DFT results

According to PBE, zirconium(IV) oxide (ZrO2) (space group C2/m) has a conduction-band effective mass of 2.33 m_e.

At the GLLB-SC level, WMoTeSe3 (space group P1) (+2% uniaxial strain along [001], other dimensions held) shows a conduction-band effective mass of 0.85 m_e.

At the r2SCAN level, InGaAlN3 (space group P3m1) shows a conduction-band effective mass of 0.18 m_e.

According to BLYP, K3ScCl6 (space group Fm-3m) has a conduction-band effective mass of 2.95 m_e.

At the r2SCAN level, ordered Sn0.25Si0.75O2 (space group P3) shows a conduction-band effective mass of 0.72 m_e.

According to AM05, GeTiO4 (space group P312) (-1% biaxial strain in the (0001) plane) has a conduction-band effective mass of 1.66 m_e.

According to PBE, SrGa2As2 (space group P21/c) (-3% biaxial strain in the (001) plane) has a conduction-band effective mass of 0.29 m_e.

At the PBE+D3(BJ) level, LiBS2 (space group R3m) shows a conduction-band effective mass of 0.46 m_e.

At the LDA level, α-trisilicon tetranitride (+1.2% uniaxial strain along [0001]) shows a conduction-band effective mass of 0.71 m_e. As measured, Si3N4 (amorphous) has an electron mass of 0.5 m_e (film, approximate value).

At the rev-vdW-DF2 level, ordered WS1.75Se0.25 (space group Pm) (+0.5% uniaxial strain along [010]) (remark: doubtful) shows a conduction-band effective mass of 0.62 m_e.

According to PBE, HfPtS4 (space group P2/m) has a conduction-band effective mass of 0.44 m_e.

At the PBEsol level, BST 50/50 (BaSrTi2O6) (space group I4mm) (+4.5% uniaxial strain along [100]) shows a conduction-band effective mass of 0.58 m_e.

At the PBE level, a two-dimensional structure of tin(II) oxide (SnO) (+1.2% uniaxial strain along a shortest lattice vector) (remark: doubtful) shows a conduction-band effective mass of 0.96 m_e.

At the LDA level, In2Al2PAs3 (space group R3m) shows a conduction-band effective mass of 0.06 m_e.

According to PW91, monoclinic hafnium(IV) oxide (-1% biaxial strain in the (001) plane) has a conduction-band effective mass of 1.48 m_e.

At the PBE level, Ca3ZnO4 (space group Pm-3m) shows a conduction-band effective mass of 0.19 m_e.

At the PBE level, Al2InGa3N6 (space group P31m) shows a conduction-band effective mass of 0.21 m_e.

According to PBEsol, ordered Sn0.75Ge0.25O2 (space group Immm) (+1% biaxial strain in the (100) plane) has a conduction-band effective mass of 0.18 m_e.

At the AM05 level, LaSnScTiO6 (space group F-43m) (on the lattice of LaSnAlTiO6) shows a conduction-band effective mass of 0.74 m_e.

At the PBE level, WTeMo2O12 (space group I4mm) (remark: doubtful) shows a conduction-band effective mass of 0.54 m_e.

According to r2SCAN, Mg3Zn3S5Se (space group P3m1) (-2.25% uniaxial strain along [11-20]) has a conduction-band effective mass of 0.23 m_e.

At the PBEsol level, ordered Ge0.5Si0.5O2 (space group P63mc) shows a conduction-band effective mass of 0.49 m_e.

At the PBE+D3(BJ) level, InGaO3 (space group R3c) shows a conduction-band effective mass of 0.19 m_e.

At the LDA level, a two-dimensional structure of tungsten(IV) selenide (WSe2) shows a conduction-band effective mass of 0.57 m_e.

At the r2SCAN level, ZnMgSeTe (space group P3m1) shows a conduction-band effective mass of 0.15 m_e.

According to PBE+D3(BJ), Cd2Hg2Cl3I5 (space group Pmm2) (+2% biaxial strain in the (001) plane) has a conduction-band effective mass of 0.24 m_e.

At the LDA level, Cd2MnSeTe2 (space group Imm2) (-2% biaxial strain in the (001) plane) (remark: doubtful: the gap is so narrow that the bands may be inverted) shows a conduction-band effective mass of 0.04 m_e.

At the PBE+D3(BJ) level, PbZnO2 (space group P4/nmm) (+3% biaxial strain in the (001) plane, other dimensions held) shows a conduction-band effective mass of 0.21 m_e.

According to LDA, YNbO4 (space group Cmmm) (at 5 GPa) has a conduction-band effective mass of 0.84 m_e.

According to PBEsol, Cs2Ge2Cl3Br3 (space group Cm) (remark: doubtful: the gap is so narrow that the bands may be inverted) has a conduction-band effective mass of 0.08 m_e.

At the PBEsol level, silicon(IV) oxide (SiO2) (space group Fd-3m) (+1.2% uniaxial strain along [001]) shows a conduction-band effective mass of 0.59 m_e. When SiO2 (amorphous) is measured, the electron mass is 0.5 m_e (film, tunnelling effective mass, thermally grown thin oxide, Fowler-Nordheim tunnelling).

According to PBE+U, V2MnCoP2 (space group R3m) (remark: doubtful) has a conduction-band effective mass of 0.57 m_e.